Simulation summary

CCSD(T)//ωB97X-D3(BJ) run on gas-phase dissociative ionization e⁻ + Ta(O)Me2 → TaMe2⁺ + O + 2 e⁻ (remark: not checked against measurements) finished: thermodynamic energy threshold E_thr at 0 K = 15.02 eV
rev-vdW-DF2 on r2SCAN+rVV10 geometries run on amorphous Si44N62H26 (a model of SiN:H at 20 at.% H concentration), reaction Si-N + H2S → Si-SH + H-N of one molecule with one Si-N bond, mean from a sample of 3 typical bonds (remark: barely checked against measurements; the glass is a bond-switching model; probably about 0.2 eV too low, to judge by coupled cluster on molecules; many such bonds gave no path; at some sites the attacked bond doesn't fully break; at some sites a higher saddle may lie on the way) finished: barrier height from the molecule's lowest-energy configuration adjacent to the bond = 1.97 eV
r2SCAN run on amorphous In-Ga-Zn oxide (In:Ga:Zn = 1:2:1), Ga atom (bonded to 4 O; 2.52 Å from the defect) at interstitial H (charge -1; as a hydroxyl; nearest metals Ga at 2.5 Å, Ga at 2.6 Å, Ga at 2.9 Å, Ga at 3.0 Å and Zn at 3.2 Å) (remark: such values missed their lab check; a learned potential made the glass; metals trap two of the electrons, and in HSE06 such forms are almost never as stable as charge +1) finished: C_Q (e²qQ/h) of ⁷¹Ga = 16.9 MHz, EFG asymmetry parameter η = 0.48
optB88-vdW on rev-vdW-DF2 geometries run on bare Mo(110) surface, ordered monolayer of the phosphonic acid C2H7O3P (R-PO(OH)2 → RPO3H* + ½ H2, R = ethyl), packing density 4.09 molecules/nm², 2 per supercell (remark: not checked against measurements) finished: reaction energy per molecule relative to the uncoated surface and gas-phase molecules (negative = favorable) = -2.99 eV
B2GP-PLYP-D3(BJ)//ωB97X-D3(BJ) run on gaseous SbCl5, name: antimony pentachloride (remark: not checked against measurements) finished: vertical ionization potential = 11.36 eV, adiabatic ionization energy = 10.38 eV, EA (vertical) = 2.46 eV, EA_ad = 3.59 eV, VDE (anion) = 4.32 eV
r2SCAN + T-matrix and Boltzmann transport run on 4H-SiC, Fe at the C position, 4H, Fe_C(k), q = +2, 2 unpaired spins, relaxed off-center, no phonon–carrier scattering, n_def = 1×10²⁰ cm⁻³ (remark: this method missed its lab check on dopants that give free carriers; leaves out scattering by the defect's spin or reorientation) finished: ⟨τ_ph-def⁻¹⟩ at 2 THz (mass difference only) = 0.19 ns⁻¹, ⟨τ_ph-def⁻¹⟩ at 3 THz (mass difference only) = 1.1 ns⁻¹, ⟨τ_ph-def⁻¹⟩ at 4 THz (mass difference only) = 4.7 ns⁻¹, ⟨τ_ph-def⁻¹⟩ at 6 THz (mass difference only) = 61 ns⁻¹, ⟨τ_ph-def⁻¹⟩ at 8 THz (mass difference only) = 120 ns⁻¹, ⟨τ_ph-def⁻¹⟩ at 12 THz (mass difference only) = 50 ns⁻¹
r2SCAN+rVV10//rev-vdW-DF2 run on SiH3SiH2 adsorbed on Ir(111) precovered with 1.9 acac per nm², 1.61 nm² cell, acac: acetylacetonate (remark: the same calculation in rev-vdW-DF2 missed its lab check on clean surfaces; an adsorbed state may be short-lived; only a state on top of the layer, and a chemisorbed one may have been missed) finished: formation energy relative to SiH4(g) and H2(g) = 1.38 eV
r2SCAN on r2SCAN+rVV10 geometries run on gaseous methanesulfonic acid (MeSO3H), O atom (bonded to S; one of 2 alike), isolated molecule finished: net Bader charge of the oxygen atom in the ground state = -1.31 e, q_Bader(O) with the core hole (hole charge included) = -0.71 e, initial-state O 1s CLS range over like atoms (max − min) = 0.09 eV
HSE06 ΔSCF on r2SCAN+rVV10 geometries run on amorphous SiO2 with 4.1 F atoms/nm², B atom (in BCl2; bonded to 2 Cl, and to O of the surface) of reacted BCl3 (split into BCl2 (on O) and Cl (on Si)), at a coverage of 0.69/nm² (remark: not checked against measurements; one small patch, and a learned potential made the glass; the surface is metastable, as it has a lower form; other products may be lower) finished: B 1s BE shift from B with 3 bonded Cl neighbors in BCl3 vapor = -0.35 eV
scalar-relativistic CCSD(T) run on pair of neutral He and I atoms in vacuum, lowest state found, E(AB) − E(A) − E(B) (remark: not checked against measurements) finished: interaction energy at a separation of 0.35 Å = 642.1 eV, interaction energy at a separation of 0.4 Å = 461.9 eV, interaction energy at a separation of 0.45 Å = 343.6 eV, interaction energy at a separation of 0.5 Å = 262.6 eV, interaction energy at a separation of 0.6 Å = 160.3 eV, interaction energy at a separation of 0.7 Å = 99.75 eV
r2SCAN+rVV10//rev-vdW-DF2 run on cyclo[C(CHC)CHCHCHCH] adsorbed on Ni(111) (remark: the same calculation in rev-vdW-DF2 missed its lab check) finished: formation energy relative to CH4(g) and H2(g) = 7.79 eV
PBEsol run on La:HfO2 in the antipolar Pbca phase, 12.5 cation% La, with compensating V_O on 3.12% of O sites, fully relaxed Hf28La4O62 supercell, one special quasi-random structure (remark: not checked against measurements) finished: ΔE relative to the polar Pca2_1 phase = -1.5 meV per formula unit
TASK run on nitrided SiO2 on Si(110), Si dangling bond (backed by three Si, a centre of the Pb family) near the interface, 1.0 Å into the Si from interface 2 (remark: one site in one model; the same calculation in HSE06 failed its lab check) finished: energy of the 0/-1 charge transition level above the valence-band maximum of silicon = 0.64 eV
rev-vdW-DF2 with HSE06 band edges run on monoclinic As2Se3 in P21/c, S at the Se position, Wyckoff 4e, CN = 2 (As), ⟨d⟩ = 2.41 Å, μ = μ(pure element) for each species (remark: not checked against measurements) finished: midgap formation energy = -0.10 eV, most stable charge state with the Fermi level at midgap = 0.00 e
r2SCAN run on amorphous In-Ga-Zn oxide (In:Ga:Zn = 2:2:1), Ga atom (bonded to 4 O; 2.97 Å from the defect) at interstitial H (charge +1; as a hydroxyl; nearest metals Zn at 2.4 Å, Zn at 2.6 Å, In at 2.7 Å, In at 2.7 Å and In at 2.8 Å) (remark: such values missed their lab check; a learned potential made the glass) finished: C_Q (e²qQ/h) of ⁷¹Ga = 13.7 MHz, EFG asymmetry parameter η = 0.14
PBE0-D3(BJ) run on gaseous [AlH2(SH)]2 finished: Al-H internuclear separation (center-ligand) = 1.578 Å, Al-S internuclear separation (center-ligand) = 2.372 Å, IAO atomic charge at the Al centre = 0.58 e, QTAIM charge on the central Al = 2.26 e, distance between the two central atoms = 3.149 Å
a mean-field microkinetic model on optB88-vdW//rev-vdW-DF2 (worse than guessing on published processes) run on thermal ALD of Al3Ti on Al-terminated Al3Ti(110) from TiCpCl3, then Al(CH3CH(CH2)CH3)3, doses: 10 Pa for 2 s then 100 Pa for 10 s, with 5 s purges (remark: this model missed its lab check; the model has no sink for the precursor's carbon, so any that stays limits growth; no growth of Al3Ti, with solid TiC favoured; that may be false, as this functional puts deposition too far uphill; the co-reactant alone keeps depositing its own metal) finished: net growth per cycle (GPC) of Al at 100 °C = 0.00 atoms/nm², net growth per cycle (GPC) of Ti at 100 °C = 0.00 atoms/nm²
B2GP-PLYP-D3(BJ)//ωB97X-D3(BJ) run on dissociative ionization of gaseous W(NH2)2 by electron impact to give W(NH2) + NH2⁺ + 2 e⁻ (remark: not checked against measurements; a ground state's spin is unsure) finished: thermodynamic energy threshold E_thr at 0 K = 15.05 eV
r2SCAN on r2SCAN+rVV10 geometries run on clean Ru(0001) surface, Si atom (in C2H6FSi; bonded to F and 2 C, and to Ru of the surface) of reacted SiMe3F (split into C2H6FSi (on Ru) and CH3 (on Ru)), at a coverage of 0.99/nm² (remark: other products may be lower) finished: net Bader charge of the silicon atom in the ground state = 2.25 e, q_Bader(Si) with the core hole (hole charge included) = 1.51 e, Bader electrons gained by the adsorbate upon core-hole creation (overestimates the charge transfer) = 0.98
DD-r2SCAN run on monoclinic HfO2 in P21/c, Ir at the Hf position, overall spin moment 1 μB when the defect charge is 0, 0 μB when it is -1 finished: mass-weighted displacement ΔQ between charge states 0 and -1 = 1.75 amu^½ Å, maximum ionic displacement between the 0 and -1 charge states = 0.12 Å
rev-vdW-DF2 run on reaction cyclo[CH2CHCHCHCHCH]* → C6H6* + H* on N/Ti-terminated TiN(100) finished: length of the breaking C-H bond in the transition state = 1.69 Å, ν_imag of the transition state (magnitude, slab frozen) = 630 cm^-1, q_ads(TS), net Bader charge = -0.53 e, ZPVE correction to the forward barrier height = -0.12 eV
r2SCAN run on amorphous phase of In-Ga-Zn-O with 3:1:2 cation stoichiometry, O atom (bonded to 2 In and 2 Zn; 2.64 Å from the defect) at an O vacancy (charge +2; the missing O was bonded to 3 In and 1 Zn; nearest metals Zn at 1.9 Å, In at 2.3 Å, In at 2.4 Å, In at 2.6 Å and In at 3.4 Å) (remark: not checked against measurements; a learned potential made the glass; includes a lasting rearrangement of the glass; without the cell's charged background, about 0.2 eV higher per unit of positive charge; with the core hole its sign may differ) finished: O 1s BE shift (initial state only) vs. mean O BE of the defect-free film = 0.20 eV, defect-induced initial-state shift in the O 1s binding energy of the same atom = 0.41 eV
r2SCAN run on monoclinic ZrO2, F at the O position paired with Si at the Zr position, lowest formation energy configuration for each q (remark: not checked against measurements) finished: minimum eigenvalue of the elastic dipole tensor P(q = +1), electron chemical potential at the VBM (positive for a defect that expands the host) = -11.0 eV, middle of the three eigenvalues of the elastic dipole P, charge state q = +1, Fermi level pinned at the VBM, P > 0 for expansion = -9.4 eV, maximum principal elastic dipole, charge +1, E_F − E_VBM = 0 (positive for expansion) = 5.0 eV
r2SCAN+rVV10 run on individual Rh atom on a free-standing 1H-MoSe2 monolayer in which O occupies one Se site of the upper Se plane, binding site reached from above the sheet (remark: this method missed its lab check) finished: height above the mid-plane of the sheet = 2.65 Å